Simulation summary

InLa$_2$Pd$_2$ (Cmmm, orthorhombic) was studied in r2SCAN meta-GGA, where its density of electronic states at ε$_F$ equals 0.61 per eV per atom.
Within r2SCAN meta-GGA, Zr3Ti3Ge2Si (P-62m) is found to have a density of electronic states at ε$_F$ of 0.53 per eV per atom.